According to r2SCAN+rVV10, the (021) surface of TeSO4 (space group Cc) has an E_surf of 0.63 J/m^2. According to r2SCAN, a (20-21) slab of intermetallic BaAg3Cd2 (space group P6/mmm) has an E_surf of 0.68 J/m^2. At the r2SCAN level, the (31-2) surface of Fe4AlGe (space group C2/m) shows an E_surf of 1.62 J/m^2. At the r2SCAN level, the (021) surface of Ba2BiInS5 (space group Cmc21) (remark: perhaps lowered by a distortion) shows an E_surf of 0.54 J/m^2.